Computed values

1. Ta4Mo(100) surface [I4/m], t_film = 18.2 Å: DFT-r2SCAN γ_surf 3.0 J m⁻²
2. RuPt(11-20) surface [R-3m], t_film = 8.1 Å: r²SCAN+rVV10 work function φ 5.1 eV
3. Co2PtNi2, (001) surface slab, ~8 Å slab cut parallel to {110} of the tetragonal parent structure, with Mn occupying the outermost Co sites: HISS work function φ 3.2 eV
4. Lu2ScAlO6 [C2/m], yttrium incorporated on the scandium sublattice, 1 in every 4 substituted: DFT-r2SCAN calculated max. energy gap near E_F 4.368 eV, calculated energy gap between occupied and unoccupied states 4.368 eV
5. ScZrN2(11-20) surface [R-3m], t_film = 11.2 Å: HISS calculated band-gap energy 0.0 eV
6. La2SeS [P4/mmm], chlorine incorporated on the sulfur sublattice, 1 in every 8 substituted: DFT-r2SCAN ΔE_sub 1.1 eV
7. hcp calcium metal: OFR2 density of states N(E) averaged over approximately E_F ± 0.2 eV 1.276 states/eV per atom, Fermi velocity averaged over the Fermi surface 3.721 10⁵ m/s
8. Sr2RhZn(11-20) surface [R3m], t_film = 8.6 Å: BLYP work function φ 1.5 eV
9. Zr2TeSe [Amm2]: DFT-r2SCAN average distance between Se and its 6 nearest neighbours 2.794 angstrom
10. BaPb2Br3I3 [P-6]: DFT-r2SCAN K_0 33 GPa
11. perovskite ScVO3(001) surface, t_film = 10.0 Å: r²SCAN+rVV10 γ_surf 2.0 J m⁻²
12. Pt5Ag [P4/mmm], (110) surface, 5.9 Å film: DFT-r2SCAN work function φ 5.4 eV
13. In2Ga4AlSb7 [Imm2], tellurium incorporated on the antimony sublattice (next to 1 Ga and 3 In), 1 in every 14 substituted: optPBE-vdW (remark: doubtful) ΔE_sub -0.1 eV
14. Sc6O5 [C2/m]: DFT-HSE06 calculated band-gap energy 0.0 eV
15. Mn3Fe5 [R-3m], (11-20) surface, 6.1 Å film: DFT-r2SCAN (remark: doubtful: the cells may be in different spin or electronic states, so their differences needn't come from the stated change) magnetization M 2.5 μB/atom
16. ScHf2Al3 [Imma]: PET-OMAD-S (machine-learned potential) Debye temperature Θ_D from the average sound velocity 347.0 K
17. Pt3Ge2Si2 [C2/m], (001) surface, 14.9 Å film: HLE17 work function φ 5.4 eV
18. YbPdZn(001) surface [Pnma], t_film = 3.9 Å: DFT-r2SCAN γ_surf 1.1 J m⁻²
19. FePd4 [I4/m]: DFT-r2SCAN elastic stiffness coefficient c13 166.7 GPa, elastic stiffness coefficient c33 218.3 GPa, elastic stiffness coefficient c44 84.48 GPa, largest local spin magnetic moment μ_spin 3.580 μ_B, Poisson's ratio from the Hill-averaged bulk and shear moduli 0.366, longitudinal wave velocity of the polycrystalline aggregate 4.822 km s⁻¹
20. MgZnCd3STe4 [Cc]: DFT-r2SCAN crystallographic density D_x 5.157 g/cm^3, mean nearest-neighbour (NN) spacing 2.621 angstrom, a-axis length 7.687 angstrom, lattice parameter b 22.33 angstrom, unit cell dimension c 7.686 angstrom, lattice angle β of the conventional cell 108.8 degrees
21. MgScNi4 [F-43m], neutral scandium on the nickel site, 24-atom simulation cell, with respect to the elemental phases: DFT-r2SCAN E_form 1.1 eV
22. BaFe2Si2(101) surface [I4/mmm], t_film = 11.4 Å: LDA (VWN) density of states N(E) averaged over approximately E_F ± 0.2 eV 0.979 states/eV per atom, spin polarization near the Fermi level -36.53 %, largest local spin magnetic moment μ_spin 1.601 μ_B
23. Mg2ZnO3(001) surface [P4/nmm], t_film = 12.7 Å: MS1 E_vac − E_VBM 4.9 eV
24. Pt12Pd3Ga [P4/mmm], neutral Pd-on-Pt antisite (site 4 of 5), 32-atom cell: DFT-r2SCAN mean outward relaxation of the nearest neighbours around the defect -0.001 angstrom, max. displacement of host atoms 0.016 angstrom
25. As2S3 [Pnma], Ge substituting for As (5-fold site), 6.25% Ge: DFT (LDA) (remark: doubtful) cell spin magnetic moment 0.310 μ_B, largest local spin magnetic moment μ_spin 0.055 μ_B
26. K2Te5 [C2/m], antimony incorporated on the tellurium sublattice (4-fold site), 1 in every 20 substituted: DFT-PBEsol ΔE_sub 0.6 eV
27. Li2BrI [Cm], (010) surface, 8.6 Å film: DFT-HSE06 mean nearest-neighbour (NN) spacing 2.527 angstrom, separation of the film's two opposite outermost atomic planes 7.000 angstrom, closest atom–atom distance 2.424 angstrom
28. NbCrTe5(001) surface [P21/m], t_film = 20.1 Å: PBEsol+DMFT largest persistent d-electron local moment in the paramagnet 3.503 μ_B, largest instantaneous d-shell magnetic moment 3.701 μ_B
29. Na3BiO4 [I4/mmm]: DFT-PBEsol (remark: doubtful: it relaxed to a cell whose proportions differ from the given one's by over 8%) optical transition energy (median) 4.592 eV
30. NiAgAl2(110) surface [P4/mmm], t_film = 12.3 Å: DFT-HSE06 (remark: doubtful: it includes the strain energy of another functional's geometry) γ_surf 1.3 J m⁻²
31. Cd3Hg4ZnTe8 [Pm], neutral cadmium vacancy (site 2 of 3), 32-atom simulation cell, with respect to the elemental phases: DFT (LDA) (remark: doubtful: it includes the strain energy of another functional's geometry) E_form 2.3 eV
32. Rb2YScSe4 [P2/m], hafnium incorporated on the scandium sublattice, 1 in every 4 substituted: AK13 largest local spin magnetic moment μ_spin 0.470 μ_B